We ran HSE06 on Rb substituting for Cs (site 1 of 2) in Cs3ReO4 in I-42m (1 in 12) (remark: doubtful: it includes the strain energy of another functional's geometry) and found that its substitution energy is 0.10 eV.